Formula & Symmetry & System & Theory & Remark & Result & observed \\
\hline
HfSn$_{3}$Se$_{8}$ & Cmmm & - & PBE & doubtful: it includes the strain energy of another functional's geometry & formation energy -0.32 eV/atom & - \\
alpha-Al$_{2}$O$_{3}$ & - & - & PBE & - & static dielectric constant 10.8 & static permittivity 9.6 (α, at 1 MHz) \\
Cu$_{3}$TeS$_{3}$Cl & R3m & ε$_{biax}$ = +1% in the (11-20) plane & r²SCAN & - & energy difference ΔE with respect to the unstrained lattice 1.355 meV atom⁻¹; average of the two in-plane principal stresses (tension taken as positive) 1.070 GPa & - \\
Zr3Si3N8 & R-3m & - & LAK & - & calculated energy band gap 0.00 eV & - \\
GeTi$_{3}$O$_{8}$ & Cmmm & - & PBE & - & calculated E$_{g}$ (direct) 1.469 eV & - \\
InGaS2 & R3m & - & GW (G0W0 from PBEsol) & - & calculated energy band gap 1.83 eV & - \\
MoReS$_{2}$Se$_{2}$ & P3m1 & - & r²SCAN+D3(BJ) & - & formation energy -0.57 eV/atom & - \\
ordered Sn$_{0.5}$Ge$_{0.5}$O$_{2}$ & - & sheet & PBE & - & IP 8.40 eV & - \\
ordered Hg$_{0.5}$Zn$_{0.5}$S & Cm & (010) biaxial strain, ε$_{∥}$ = +1.5%, ε$_{⊥}$ = 0 & SevenNet-l3i5 (machine-learned potential) & - & energy difference ΔE with respect to the unstrained lattice 4.124 meV atom⁻¹; average of the two in-plane principal stresses (tension taken as positive) 1.819 GPa & - \\
Au$_{5}$CuSn$_{6}$ & P-3m1 & ε$_{biax}$ = +0.8% in the (0001) plane & SevenNet-l3i5 (machine-learned potential) & - & energy difference ΔE with respect to the unstrained lattice 0.677 meV atom⁻¹; average of the two in-plane principal stresses (tension taken as positive) 0.581 GPa & - \\
Ba$_{2}$ScNbO$_{6}$ & Pmm2 & ε$_{biax}$ = +2.4% in the (010) plane & HSE06 & - & calculated energy band gap 2.77 eV & - \\
RbAgCuBr$_{4}$ & P4$_{2}$/mmc & ε$_{biax}$ = -2% in the (100) plane & r²SCAN+D3(BJ) & - & calculated energy band gap 0.00 eV & - \\
Lu$_{6}$ZnInC$_{2}$ & P4/mmm & - & revPBE & - & near-Fermi-level density of states (DOS, window half-width ≈ 0.2 eV) 0.674 states/eV per atom & - \\
PbSrZrSnO$_{6}$ & P4/mmm & in the BaSrZrSnO$_{6}$ lattice & PBE & - & calculated E$_{g}$ (direct) 1.588 eV & - \\
Al2 Ga1 In1 Sb4 & P-42m, tetragonal & - & PBE & - & minimum optical phonon frequency ω$_{min}$ at the Γ point (imaginary modes negative) 44.87 cm⁻¹ & - \\
alpha-Rh$_{2}$O$_{3}$ & - & - & PBEsol & - & cell volume per atom 10.6 Å^3/atom & - \\